First-principles data

When the gas-phase reaction Ir(iPr-amd)(chd) + NH3 → Ir(NH2)(chd) + HiPr-amd (chd: 1,3-cyclohexadiene, iPr-amd: N,N'-diisopropylacetamidinato) is calculated with transition-state theory on PBE0-D3(BJ)//ωB97M-V (remark: not checked against measurements; the saddle lies below the separated products; the barrier from the reactants' complex may be much higher), the log10 of the rate per molecule in s⁻¹ under 100 Pa of the co-reactant (200 °C) is -1.6, the log10 of the rate per molecule in s⁻¹ under 100 Pa of the co-reactant (300 °C) is -1.0 and the log10 of the rate per molecule in s⁻¹ under 100 Pa of the co-reactant (400 °C) is -0.6. When the gas-phase reaction MoCl4(NCMe)2 + H2 → MoHCl3(NCMe)2 + HCl (NCMe: acetonitrile) is calculated with transition-state theory on CCSD(T)//PBE0-D3(BJ) (remark: not checked against measurements; oxidative addition wasn't searched), the log10 of the rate per molecule in s⁻¹ under 100 Pa of the co-reactant (200 °C) is -10.7, the log10 of the rate per molecule in s⁻¹ under 100 Pa of the co-reactant (300 °C) is -8.2 and the log10 of the rate per molecule in s⁻¹ under 100 Pa of the co-reactant (400 °C) is -6.4. When the gas-phase reaction Mo(NtBu)2(NMe2)2 + H2 → Mo(NtBu)2H(NMe2) + HNMe2 is calculated with transition-state theory on ωB97M-V//PBE0-D3(BJ) (remark: not checked against measurements), the log10 of the rate per molecule in s⁻¹ under 100 Pa of the co-reactant (200 °C) is -10.3, the log10 of the rate per molecule in s⁻¹ under 100 Pa of the co-reactant (300 °C) is -7.8 and the log10 of the rate per molecule in s⁻¹ under 100 Pa of the co-reactant (400 °C) is -6.1. We ran transition-state theory on PBE0-D3(BJ) on the gas-phase reaction SiH2Br2 + H2O → SiHBr2(OH) + H2 (remark: not checked against measurements; the barrier from the reactants' complex may be much higher) and found that its log10 of the rate per molecule in s⁻¹ under 100 Pa of the co-reactant (200 °C) is -11.3, its log10 of the rate per molecule in s⁻¹ under 100 Pa of the co-reactant (300 °C) is -8.8 and its log10 of the rate per molecule in s⁻¹ under 100 Pa of the co-reactant (400 °C) is -7.1. We ran transition-state theory on PBE0-D3(BJ) on the gas-phase reaction In(OMe)3 + H2S → In(OMe)2(SH) + MeOH (remark: not checked against measurements; the reactants first form a complex; the barrier from the reactants' complex may be much higher; at the collision or kT/h limit) and found that its log10 of the rate per molecule in s⁻¹ under 100 Pa of the co-reactant (200 °C) is 6.8 and its log10 of the rate per molecule in s⁻¹ under 100 Pa of the co-reactant (300 °C) is 6.8. We ran transition-state theory on ωB97M(2)//PBE0-D3(BJ) on the gas-phase reaction TiBr4 + SiH4 → TiHBr3 + SiH3Br (remark: not checked against measurements) and found that its log10 of the rate per molecule in s⁻¹ under 100 Pa of the co-reactant (200 °C) is -10.8, its log10 of the rate per molecule in s⁻¹ under 100 Pa of the co-reactant (300 °C) is -8.3 and its log10 of the rate per molecule in s⁻¹ under 100 Pa of the co-reactant (400 °C) is -6.5. When the gas-phase reaction SiMe(NMe2)3 + H2O → Si(NMe2)3(OH) + CH4 is calculated with transition-state theory on ωB97M-V//PBE0-D3(BJ) (remark: not checked against measurements; the barrier from the reactants' complex may be much higher), the log10 of the rate per molecule in s⁻¹ under 100 Pa of the co-reactant (200 °C) is -20.7, the log10 of the rate per molecule in s⁻¹ under 100 Pa of the co-reactant (300 °C) is -16.8 and the log10 of the rate per molecule in s⁻¹ under 100 Pa of the co-reactant (400 °C) is -14.0. When the gas-phase reaction Y(OMe)3 + H2O → Y(OH)(OMe)2 + MeOH is calculated with transition-state theory on r²SCAN-D4//PBE0-D3(BJ) (remark: not checked against measurements; the saddle lies below the separated products; the reactants first form a complex; the barrier from the reactants' complex may be much higher), the log10 of the rate per molecule in s⁻¹ under 100 Pa of the co-reactant (200 °C) is 6.6, the log10 of the rate per molecule in s⁻¹ under 100 Pa of the co-reactant (300 °C) is 6.7 and the log10 of the rate per molecule in s⁻¹ under 100 Pa of the co-reactant (400 °C) is 6.8. We ran transition-state theory on PBE0-D3(BJ) on the gas-phase reaction GaMe2Cl + HF → GaMeFCl + CH4 (remark: not checked against measurements; the barrier from the reactants' complex may be much higher) and found that its log10 of the rate per molecule in s⁻¹ under 100 Pa of the co-reactant (200 °C) is -0.5, its log10 of the rate per molecule in s⁻¹ under 100 Pa of the co-reactant (300 °C) is 0.1 and its log10 of the rate per molecule in s⁻¹ under 100 Pa of the co-reactant (400 °C) is 0.6. When the gas-phase reaction NbF5 + H2 → NbHF4 + HF is calculated with transition-state theory on ωB97M(2)//PBE0-D3(BJ) (remark: not checked against measurements; the saddle lies below the separated products), the log10 of the rate per molecule in s⁻¹ under 100 Pa of the co-reactant (200 °C) is -12.7, the log10 of the rate per molecule in s⁻¹ under 100 Pa of the co-reactant (300 °C) is -9.7 and the log10 of the rate per molecule in s⁻¹ under 100 Pa of the co-reactant (400 °C) is -7.7. We ran transition-state theory on PBE0-D3(BJ) on the gas-phase reaction MoCl5 + SiH4 → MoHCl4 + SiH3Cl (remark: not checked against measurements) and found that its log10 of the rate per molecule in s⁻¹ under 100 Pa of the co-reactant (200 °C) is -2.5, its log10 of the rate per molecule in s⁻¹ under 100 Pa of the co-reactant (300 °C) is -1.6 and its log10 of the rate per molecule in s⁻¹ under 100 Pa of the co-reactant (400 °C) is -0.9. When the gas-phase reaction Rh(acnac)3 + NH3 → Rh(NH2)(acnac)2 + Hacnac (acnac: 4-methylamino-3-penten-2-onato) is calculated with transition-state theory on ωB97M(2)//PBE0-D3(BJ) (remark: not checked against measurements; the saddle lies below the separated products; the barrier from the reactants' complex may be much higher), the log10 of the rate per molecule in s⁻¹ under 100 Pa of the co-reactant (200 °C) is -7.3, the log10 of the rate per molecule in s⁻¹ under 100 Pa of the co-reactant (300 °C) is -4.2 and the log10 of the rate per molecule in s⁻¹ under 100 Pa of the co-reactant (400 °C) is -2.7. We ran transition-state theory on ωB97M-V//PBE0-D3(BJ) on the gas-phase reaction TiCp2Me2 + NH3 → TiCp2Me(NH2) + CH4 (remark: not checked against measurements; the barrier from the reactants' complex may be much higher) and found that its log10 of the rate per molecule in s⁻¹ under 100 Pa of the co-reactant (200 °C) is -13.9, its log10 of the rate per molecule in s⁻¹ under 100 Pa of the co-reactant (300 °C) is -11.2 and its log10 of the rate per molecule in s⁻¹ under 100 Pa of the co-reactant (400 °C) is -9.2. We ran transition-state theory on ωB97M(2)//PBE0-D3(BJ) on the gas-phase reaction Nb(OMe)5 + H2O → Nb(OH)(OMe)4 + MeOH (remark: not checked against measurements; the saddle lies below the separated products; the reactants first form a complex; the barrier from the reactants' complex may be much higher) and found that its log10 of the rate per molecule in s⁻¹ under 100 Pa of the co-reactant (200 °C) is 3.2, its log10 of the rate per molecule in s⁻¹ under 100 Pa of the co-reactant (300 °C) is 2.9 and its log10 of the rate per molecule in s⁻¹ under 100 Pa of the co-reactant (400 °C) is 2.7. We ran transition-state theory on ωB97M(2)//PBE0-D3(BJ) on the gas-phase reaction SeH2 + H2O → SeH(OH) + H2 (remark: not checked against measurements; the barrier from the reactants' complex may be much higher) and found that its log10 of the rate per molecule in s⁻¹ under 100 Pa of the co-reactant (200 °C) is -38.0, its log10 of the rate per molecule in s⁻¹ under 100 Pa of the co-reactant (300 °C) is -30.7 and its log10 of the rate per molecule in s⁻¹ under 100 Pa of the co-reactant (400 °C) is -25.6. We ran transition-state theory on PBE0-D3(BJ) on the gas-phase reaction Zn(NEt2)2 + H2O → Zn(NEt2)(OH) + HNEt2 (remark: not checked against measurements; the saddle lies below the separated products; the reactants first form a complex; the barrier from the reactants' complex may be much higher) and found that its log10 of the rate per molecule in s⁻¹ under 100 Pa of the co-reactant (200 °C) is 5.1, its log10 of the rate per molecule in s⁻¹ under 100 Pa of the co-reactant (300 °C) is 4.6 and its log10 of the rate per molecule in s⁻¹ under 100 Pa of the co-reactant (400 °C) is 4.4. When the gas-phase reaction Ga(NEtMe)3 + HF → GaF(NEtMe)2 + HNEtMe is calculated with transition-state theory on ωB97M-V//PBE0-D3(BJ) (remark: not checked against measurements; the reactants first form a complex; the barrier from the reactants' complex may be much higher; at the collision or kT/h limit), the log10 of the rate per molecule in s⁻¹ under 100 Pa of the co-reactant (200 °C) is 6.9. We ran transition-state theory on PBE0-D3(BJ) on the gas-phase reaction WCl5 + NH3 → WCl4(NH2) + HCl (remark: not checked against measurements; spin-orbit coupling is treated only roughly; the barrier from the reactants' complex may be much higher) and found that its log10 of the rate per molecule in s⁻¹ under 100 Pa of the co-reactant (200 °C) is 1.0, its log10 of the rate per molecule in s⁻¹ under 100 Pa of the co-reactant (300 °C) is 1.3 and its log10 of the rate per molecule in s⁻¹ under 100 Pa of the co-reactant (400 °C) is 1.5. We ran transition-state theory on ωB97M(2)//PBE0-D3(BJ) on the gas-phase reaction Se(SiMe3)2 + NH3 → Se(SiMe3)(NH2) + SiHMe3 (remark: not checked against measurements; a lower saddle may have been missed; the barrier from the reactants' complex may be much higher) and found that its log10 of the rate per molecule in s⁻¹ under 100 Pa of the co-reactant (200 °C) is -41.0, its log10 of the rate per molecule in s⁻¹ under 100 Pa of the co-reactant (300 °C) is -33.3 and its log10 of the rate per molecule in s⁻¹ under 100 Pa of the co-reactant (400 °C) is -27.9. When the gas-phase reaction SiMe3(OEt) + NH3 → SiMe3(NH2) + EtOH is calculated with transition-state theory on PBE0-D3(BJ) (remark: not checked against measurements; the barrier from the reactants' complex may be much higher), the log10 of the rate per molecule in s⁻¹ under 100 Pa of the co-reactant (200 °C) is -13.0, the log10 of the rate per molecule in s⁻¹ under 100 Pa of the co-reactant (300 °C) is -10.4 and the log10 of the rate per molecule in s⁻¹ under 100 Pa of the co-reactant (400 °C) is -8.5. We ran transition-state theory on ωB97M(2)//PBE0-D3(BJ) on the gas-phase reaction SiH2(NHtBu)2 + NH3 → SiH2(NH2)(NHtBu) + tBuNH2 (remark: not checked against measurements; the barrier from the reactants' complex may be much higher) and found that its log10 of the rate per molecule in s⁻¹ under 100 Pa of the co-reactant (200 °C) is -11.3, its log10 of the rate per molecule in s⁻¹ under 100 Pa of the co-reactant (300 °C) is -9.0 and its log10 of the rate per molecule in s⁻¹ under 100 Pa of the co-reactant (400 °C) is -7.4. When the gas-phase reaction SiH2(NMe2)2 + H2O → SiH2(NMe2)(OH) + HNMe2 is calculated with transition-state theory on ωB97M(2)//PBE0-D3(BJ) (remark: not checked against measurements; the barrier from the reactants' complex may be much higher), the log10 of the rate per molecule in s⁻¹ under 100 Pa of the co-reactant (200 °C) is -5.4, the log10 of the rate per molecule in s⁻¹ under 100 Pa of the co-reactant (300 °C) is -4.1 and the log10 of the rate per molecule in s⁻¹ under 100 Pa of the co-reactant (400 °C) is -3.1. We ran transition-state theory on ωB97M-V//PBE0-D3(BJ) on the gas-phase reaction Mg(OMe)2 + NH3 → Mg(NH2)(OMe) + MeOH (remark: not checked against measurements; the saddle lies below the separated products; the reactants first form a complex; the barrier from the reactants' complex may be much higher) and found that its log10 of the rate per molecule in s⁻¹ under 100 Pa of the co-reactant (200 °C) is 1.7, its log10 of the rate per molecule in s⁻¹ under 100 Pa of the co-reactant (300 °C) is 2.8 and its log10 of the rate per molecule in s⁻¹ under 100 Pa of the co-reactant (400 °C) is 3.6. We ran transition-state theory on ωB97M(2)//PBE0-D3(BJ) on the gas-phase reaction AlCl3 + HF → AlFCl2 + HCl (remark: not checked against measurements; the saddle lies below the separated products; the reactants first form a complex; the barrier from the reactants' complex may be much higher) and found that its log10 of the rate per molecule in s⁻¹ under 100 Pa of the co-reactant (200 °C) is 6.9, its log10 of the rate per molecule in s⁻¹ under 100 Pa of the co-reactant (300 °C) is 6.3 and its log10 of the rate per molecule in s⁻¹ under 100 Pa of the co-reactant (400 °C) is 5.8.